When ZnPbAsI (Pmm2) is calculated with PBE+D3(BJ), the electronic density of states near the Fermi level (within about 0.2 eV) is 0.345 states/eV per atom and the mean magnitude of the group velocity on the Fermi surface is 3.859 10⁵ m/s.
We ran PBE on InGaN2 (P3m1) (+2.4% uniaxial strain along [1-100]) and found that its V/N is 14 Å³ per atom.
When InLiSe2 (Pna21) is calculated with r2SCAN, the V/N is 26 Å³ per atom.
We ran PBE on CsCl-type PdMg (Pm-3m) (remark: doubtful) and found that its mean magnitude of the group velocity on the Fermi surface is 6.233 10⁵ m/s.
We ran MS2 on Mo3Ti2HfN6 (P3m1) (+1.6% (0001) biaxial strain) and found that its electronic density of states near the Fermi level (within about 0.4 eV) is 0.401 states/eV per atom.
We ran PBEsol on CoCuAl (F-43m) and found that its bulk modulus is 142 GPa.
When SnInHgAu2 (P-6m2) is calculated with SCAN (remark: doubtful: it includes the strain energy of another functional's geometry), the heat of formation is -0.2 eV atom⁻¹.
When ScInO3 (R-3) is calculated with PBEsol, the bulk modulus is 177 GPa.
We ran BLYP on calcite-type GaBO3 (R-3c) (remark: doubtful) and found that its hole conductivity effective mass (directional harmonic mean) is 1.422 m0.
We ran SevenNet-l3i5 (machine-learned potential) on CuAgIn2Cl8 (P-4) (remark: doubtful: it relaxed to a cell whose proportions differ from the given one's by over 8%) and found that its V/N is 32 Å³ per atom.
When CuAu-ordered AlGaN2 (uniaxial [001] strain of -3%) is calculated with LDA, the calculated lowest direct band-gap energy E_dir is 3.123 eV.
When NbP (P-6m2) is calculated with PBE, the frequency of the lowest Γ-point optical mode (negative values denote imaginary frequencies) is 319.6 cm⁻¹.